the fragmentation of adsorbed CH3OH into CH3 and OH adspecies on Si-terminated t-MoSi2(112) was studied in RPBE//rev-vdW-DF2 (remark: not checked against measurements), where its reaction energy (each species adsorbed separately) equals -2.29 eV. B–hfac bond cleavage on Ir(111) (BOC(CF3)(CHC(CF3)(O))* → hfac* + B*) (hfac: hexafluoroacetylacetonate) was studied in optB88-vdW//rev-vdW-DF2 (remark: not checked against measurements), where its reaction energy (each species adsorbed separately) equals 0.97 eV.